| Formula | Symmetry | Method | B_0 [GPa] |
|---|---|---|---|
| Ta4VMo | I4/mmm | DFT-HSE06 | 213 |
| tetragonal TaPt4Zn3 | P4/mmm, #123 | DFT-HSE06 | 200 |
| KInCl3 | R3 | DFT (LDA) | 22 |
| Ag2Sn3Se8 | C2/m | DFT-PBEsol | 47 |